Computed values

TaN(001)/m-HfO2(001)/TaN(001) stack, Ta atom (bonded to 6 N at 2.13 to 2.37 Å; 4.3 Å into the electrode from the electrode's outer plane) in a stack by LAK ΔSCF on r2SCAN geometries (remark: atoms' shifts narrowly missed their lab check; one small model of the interface; the stack has a lower, rebuilt form) => Ta 4f core-level shift relative to the free TaF5 molecule (solid BE from EF, molecular BE from E_vac) -11.56 eV, Ta 4f BE shift vs. the electrode-interior average 0.31 eV
Ru [P63/mmc, hexagonal], glide on (10-10) with slip vector 1/3[-12-10], under 3% compressive strain along the plane's normal, counting the work against that constant stress by RPBE on r2SCAN geometries (remark: not checked against measurements) => unstable SFE with both in-plane and out-of-plane relaxation 1400 mJ/m²
the gas-phase dissociative ionization e⁻ + BH(NH2)2 → B(NH2)2⁺ + H + 2 e⁻ by r2SCAN-D4//ωB97X-D3(BJ) (remark: not checked against measurements) => 0 K thermochemical threshold energy 10.28 eV
tetragonal ZrO2, Pb replacing Zr by HSE (remark: spin-orbit coupling matters here, and is left out; the host's gap may be too narrow) => transition level ε(2-/0) measured from the VBM 3.04 eV, transition level ε(2-/0) measured down from the CBM 2.70 eV
tetragonal MgF2, Cu interstitial defect by HSE (remark: a lower state may be missing; a further charge may be stable; this method missed its lab check) => highest stable charge state 2 e, lowest stable defect charge state -1 e
amorphous In-Ga-Zn oxide (In:Ga:Zn = 2:3:1), O atom (bonded to 2 In and 1 Ga; 3.68 Å from the defect) at an O vacancy (charge +2; the missing O was bonded to 1 In and 2 Ga; nearest metals In at 2.1 Å, Ga at 2.3 Å, Ga at 2.5 Å, Ga at 2.6 Å and Ga at 3.5 Å) by r²SCAN (remark: not checked against measurements; a learned potential made the glass; without the cell's charged background, about 0.2 eV higher per unit of positive charge; with the core hole its sign may differ) => O 1s binding energy shift in the initial-state approximation, relative to the O mean in the pristine film 0.13 eV, defect-induced initial-state shift in the O 1s binding energy of the same atom -0.11 eV
initially clean bixbyite In2O3(111) after adsorption of 6.8 HBr/nm², 1.78 nm² cell by r2SCAN+rVV10 (remark: a rebuilt layer, which a real surface needn't reach; from a provisional projection) => initial-state average ICOHP of the back bonds to O left unbroken, for surface In that gains 1 added Br neighbours -3.83 eV, ICOHP_avg,after of retained In–O back bonds for surface In coordinated by 1 added Br -3.47 eV
product complex of the gas-phase ligand exchange Rh(acac)3 + AlH3 → RhH(acac)2 + AlH2(acac), singlet; acac: acetylacetonate by ωB97M-V//ωB97X-D3(BJ) (remark: not checked against measurements) => 298 K enthalpy referenced to the isolated reactants -234.7 kJ/mol
amorphous InGaO_x (In/Ga = 1/5), In atom (neighbours O at 2.14, 2.16, 2.18, 2.20 and 2.25 Å; nearest metal Ga at 2.96 Å; 2.13 Å from the defect) with the most spin in its sphere at an O vacancy (charge +1; the missing O was bonded to 1 In and 2 Ga; nearest metals Ga at 2.1 Å, In at 2.1 Å, Ga at 2.6 Å, Ga at 2.9 Å and Ga at 3.4 Å) by HSE06 on r2SCAN geometries (remark: not checked against measurements; a learned potential made the glass; it may ionize in a larger cell; this method's Ga and In couplings were 30 to 70% too small in two measured radicals; the isotropic part lacks core polarization; this form is never the stable one in HSE06) => isotropic part of the ¹¹⁵In hyperfine tensor 3208 MHz, ¹¹⁵In hyperfine coupling tensor principal component (smallest in magnitude) 3161 MHz, intermediate-magnitude principal value of the ¹¹⁵In hyperfine tensor 3163 MHz, largest-magnitude eigenvalue of the In-115 hyperfine matrix 3301 MHz
tetragonal P4mm PbZr0.5Ti0.5O3(001) ferroelectric capacitor with Pt(001) electrodes under short-circuit boundary conditions, 17 cation planes thick, ending in (Zr,Ti)O2, ordered alloy, fcc Pt strained to fit the film, abrupt single-domain model by RPBE on r2SCAN+rVV10 geometries (remark: the same calculation in HSE06 missed its lab check) => electron Schottky barrier height with polarization pointing away from the interface 1.27 eV, electron Schottky barrier height with polarization pointing toward the interface 0.86 eV, hole Schottky barrier height with polarization pointing away from the interface 1.22 eV, p-type Schottky barrier with polarisation pointing towards the interface 1.63 eV
NH3/C54-TiSi2(131) (Si/Ti-terminated, axis convention a < b < c) by detailed balance with unit sticking on r2SCAN+rVV10//rev-vdW-DF2 (remark: the same calculation in rev-vdW-DF2 missed its lab check on binding energies) => log10(kd/s⁻¹) for desorption at 200 °C -0.8, log10(kd/s⁻¹) for desorption at 300 °C 1.9, log10(kd/s⁻¹) for desorption at 400 °C 3.7
decomposition of adsorbed Ti(NH3)Cl4 to adsorbed TiCl4 and adsorbed NH3 on N/Ti-terminated TiN(100) by harmonic transition-state theory on optB88-vdW//rev-vdW-DF2 (remark: the same calculation in rev-vdW-DF2 missed its lab check on barriers; only an estimate, as no saddle converged) => log10(k1/s⁻¹), forward step, T = 200 °C 5.3, log10(k1/s⁻¹), forward step, T = 300 °C 6.9, log10(k1/s⁻¹), forward step, T = 400 °C 8.0
formation of Ge(OH)3(OC(O)(CH3)) and Ge(OH)4 from Ge(OH)3(OGe(OH)3) and CH3COOH in water, undissociated molecules at 1 mol/L in pure water, no explicit solvent by PBE0-D3(BJ)/SMD//B3LYP-D4 (remark: checked against only a few measurements) => reaction Gibbs energy ΔrG at 25 °C 6.3 kJ/mol
rutile TiO2 with 1 Sn for Ti in 8 formula units, (110) film clamped to the lattice of SnO2, space group Cm by r2SCAN+rVV10 (remark: not checked against measurements) => elastic strain energy relative to the stress-free state 208.3 meV per formula unit, mean biaxial stress (negative if compressive) 15.1 GPa, in-plane misfit strain from the basal lattice constant (tensile positive) 2.98 %, in-plane film strain due to the mismatch in c (positive if tensile) 7.32 %
uncovered amorphous HfO2 surface, etch step (*Br)2(*O)2HfBr2 → the surface without it + HfBr4(g) (HfBr4 leaving; once the site has reacted with 4 HBr), 1.19 nm² cell by ωB97M-V//r2SCAN+rVV10 (remark: not checked against measurements; a lower path may exist; it's only for a move to another site; one patch of a glass that a learned potential made; other bonds change too; the saddle may be that of another motion) => overall barrier including desorption (largest rise from any state to a later one) 2.83 eV
CuAu-ordered GaAlAs2 [P-4m2], Te on As's site, an ordered alloy, with the pure elements as reservoirs by HSE (remark: not checked against measurements) => formation energy (EF = Eg/2) 0.43 eV, q minimizing the formation energy E_f(q) at EF = Eg/2 above the VBM 1 e, formation energy at the VBM for charge state +1 -0.50 eV